Computed values

OsBe [Pm-3m] was studied in r2SCAN, where its volume per atom equals 10.8 A^3/atom.
Within r²SCAN+D4, HS2O3Cl3 [P-1, #2] is found to have a formation energy from the elements of -0.60 eV per atom.
CsCu3O4 [P4/mmm, #123] was studied in r²SCAN+rVV10, where its shear elastic modulus equals 25 GPa and its tensile modulus equals 64 GPa.
PbLuAuSe3 [Cmcm, #63] was studied in HSE06, where its calculated energy gap equals 1.30 eV.
Mn2CrBrCl5 [Pmn21] (transition: Néel) was studied in r²SCAN+U+rVV10 fit to orders, where its Curie–Weiss temperature Θ_CW from exchange parameters fitted to magnetic orderings equals -97 K, its spin-wave bandwidth (total-energy mapping method) equals 14 meV and its magnon velocity v_m by energy-mapping analysis equals 5.2 km/s.
LaTe [P6_3/mmc, #194] was studied in r²SCAN+rVV10, where its formation energy from the elements equals -1.76 eV per atom. In the lab, LaTe (Fm-3m) shows a formation enthalpy of -279.2 kJ/mol (298 K, Knudsen effusion mass spectrometry).
AlIrS3 [R3c, #161] was studied in r2SCAN, where its magnetization M equals 0.00 μ_B/atom.
Within r2SCAN, Mn5SiC [Cmcm] is found to have a formation energy from the elements of -0.18 eV per atom.
Within HSE06, Na2LiAl3P4 [P-4m2, #115] is found to have a magnetization M of 0.00 μ_B/atom.
KLi2CrF6 [P4mm, #99] was studied in r²SCAN+U, where its crystal density equals 2.87 g/cm³ and its signed distance to the hull of all other phases (positive above) equals 105 meV atom⁻¹.
KCuMnO3 [C2/c] was studied in r2SCAN, where its maximal altermagnetic spin-splitting energy equals 0.67 eV, its mean altermagnetic band splitting equals 0.169 eV and its energy of the lowest non-altermagnetic order relative to the lowest altermagnetic order equals 40.2 meV per magnetic atom.
Within r2SCAN, Li4AgCl5 [I4/m, #87] is found to have a formation energy from the elements of -1.77 eV per atom.